Calculated properties

## Li adatom defect in free-standing monolayer WS2 (2H phase)
HSE06 results
most stable charge state for E_F at midgap: 1 e
upper end of the range of stable charges: 1 e
stable charge state, min.: 0.00 e

## S_Mo defect in a free-standing 2H-MoS2 monolayer
r2SCAN+rVV10 results
most stable charge state for E_F at midgap: 0.00 e

## adatom of Se on free-standing monolayer WSe2 (2H) under 2% biaxial compression
HSE06 results
most stable charge state for E_F at midgap: 0.00 e
only stable charge state q: 0.00 e

## vacancy–substitutional complex V_Te–Re_Mo in a freestanding 2H-MoTe2 sheet
rev-vdW-DF2 results
most stable charge state for E_F at midgap: 0.00 e